r2SCAN+rVV10 predicts that cubic SrMg(110) covered by fcc cobalt(110) has a work of separation W_sep of 2.61 J/m2, a shortest film–substrate distance of 2.69 Å and a Φ(Co) − Φ(SrMg) of 1.77 eV.
r2SCAN+rVV10 predicts that Fm-3m NaF(100) on P63mc CdSe(10-10), fit 2 has a work of separation W_sep of 0.269 J/m2, a shortest film–substrate distance of 2.41 Å and an interface dipole (ID) of -1.67 eV.
r2SCAN+rVV10 predicts that rhombohedral MgB9N(10-11) covered by δ-Ni2Si(001) (remark: this method failed a lab check: work of separation) has a work of separation W_sep of 3.25 J/m2.
r2SCAN+rVV10 predicts that stannite silver zinc tin sulfide (001) covered by cubic MgAu(111) (remark: this method failed a lab check: work of separation) has a work of separation W_sep of 1.20 J/m2.
r2SCAN+rVV10 predicts that trigonal SrGeTeO6(11-22) covered by fcc copper(111), fit 2 (remark: this method failed a lab check: work of separation) has a work of separation W_sep of 1.26 J/m2.
r2SCAN+rVV10 gives cubic vanadium dihydride (111) covered by bcc lithium(100) a work of separation W_sep of 1.26 J/m2, a shortest film–substrate distance of 2.09 Å and a Φ(Li) − Φ(VH2) of -1.59 eV.
r2SCAN+rVV10 gives rhombohedral RbLuS2(0001) covered by monoclinic lanthanum niobate (22-1) a work of separation W_sep of 0.226 J/m2, a shortest film–substrate distance of 2.91 Å and an interface dipole (ID) of 1.29 eV.
r2SCAN+rVV10 gives L12 ScRh3(110) covered by tetragonal MnIr(112) a work of separation W_sep of 5.56 J/m2, a shortest film–substrate distance of 2.62 Å and a Φ(MnIr) − Φ(ScRh3) of -0.153 eV.
r2SCAN+rVV10 gives hexagonal vanadium diboride (10-12) covered by bcc lithium(111), fit 3 a work of separation W_sep of 2.84 J/m2, a shortest film–substrate distance of 2.15 Å and a Φ(Li) − Φ(VB2) of -2.27 eV.
r2SCAN+rVV10 gives cubic lanthanum monosulfide (100) covered by fcc platinum(100) a work of separation W_sep of 3.19 J/m2, a shortest film–substrate distance of 2.68 Å and a Φ(Pt) − Φ(LaS) of 3.76 eV.
r2SCAN+rVV10 predicts that cubic strontium titanate (100) covered by cubic yttrium dihydride (110) (remark: this method failed a lab check: work of separation) has a work of separation W_sep of 1.69 J/m2.
r2SCAN+rVV10 gives Fm-3m Pt(110) on P63/mmc CrSb(10-11), fit 4 a work of separation W_sep of 3.75 J/m2, a shortest film–substrate distance of 2.50 Å and a Φ(Pt) − Φ(CrSb) of 1.79 eV.
r2SCAN+rVV10 predicts that tetragonal copper indium sulfide (101) covered by ilmenite-type calcium stannate (01-12) has a work of separation W_sep of 0.860 J/m2, a shortest film–substrate distance of 2.09 Å and an interface dipole (ID) of -1.49 eV.
r2SCAN+rVV10 gives I-4 Ni3P(100) on Fm-3m CsH(100), fit 2 (remark: this method failed a lab check: work of separation) a work of separation W_sep of 1.35 J/m2.
r2SCAN+rVV10 predicts that trigonal hafnium disulfide (0001) covered by rhombohedral antimony telluride (0001) has a work of separation W_sep of 0.257 J/m2, a shortest film–substrate distance of 3.58 Å and an interface dipole (ID) of -0.571 eV.
r2SCAN+rVV10 gives I-42m Cu2HgSiTe4(001) on Pm-3m CsPbBr3(100) a work of separation W_sep of 0.413 J/m2, a shortest film–substrate distance of 2.48 Å and an interface dipole (ID) of 0.0750 eV.
r2SCAN+rVV10 predicts that hexagonal ruthenium(0001) covered by cubic Nb3Pt(111) has a work of separation W_sep of 4.88 J/m2, a shortest film–substrate distance of 2.46 Å and a Φ(Nb3Pt) − Φ(Ru) of -1.23 eV.
r2SCAN+rVV10 predicts that β-Ta2N(0001) covered by cubic LaMg2(111) has a work of separation W_sep of 2.83 J/m2, a shortest film–substrate distance of 2.11 Å and a Φ(LaMg2) − Φ(Ta2N) of -0.967 eV.
r2SCAN+rVV10 gives Pm-3m YB6(111) on C2/c CaGa4O7(110) (remark: this method failed a lab check: work of separation) a work of separation W_sep of 1.59 J/m2.
r2SCAN+rVV10 predicts that F-43m ZnTe(100) on P-4m2 InGaAs2(001) [zincblende (100)], fit 4 has a work of separation W_sep of 1.57 J/m2, a shortest film–substrate distance of 2.41 Å and an interface dipole (ID) of -0.0573 eV.
r2SCAN+rVV10 predicts that orthorhombic La2TiO5(100) covered by tetragonal Si3Ge(112) [diamond structure (110)], fit 2 has a work of separation W_sep of 2.21 J/m2, a shortest film–substrate distance of 1.69 Å and an interface dipole (ID) of 2.83 eV.
r2SCAN+rVV10 predicts that orthorhombic tantalum(V) nitride (001) covered by rhombohedral Ba2NF(0001) has a work of separation W_sep of 1.22 J/m2, a shortest film–substrate distance of 2.05 Å and an interface dipole (ID) of -0.582 eV.
r2SCAN+rVV10 gives orthorhombic ruthenium diboride (100) covered by hexagonal ZrNi3(0001) a work of separation W_sep of 4.40 J/m2, a shortest film–substrate distance of 2.03 Å and a Φ(ZrNi3) − Φ(RuB2) of -0.436 eV.
r2SCAN+rVV10 gives cubic Ni3Ge(100) covered by AlB2-type yttrium disilicide (11-20), fit 2 a work of separation W_sep of 4.11 J/m2, a shortest film–substrate distance of 2.17 Å and a Φ(YSi2) − Φ(Ni3Ge) of -1.29 eV.